Computed values

r2SCAN+rVV10 run on CuCl (110), top Cu atom (originally bonded to 3 Cl) carrying 1 dmpe (dmpe = 1,2-bis(dimethylphosphino)ethane), 1.60 nm² slab cell (remark: the whole slab distorted, so it may not be the real surface) finished: Bader charge of the Cu atom = 0.51 e, total Bader charge of the ligands = 0.44 e, outward displacement of the Cu atom = 0.84 Å, length of the Cu atom's shortest bond to the surface = 2.34 Å, number of the Cu atom's remaining bonds to the surface = 3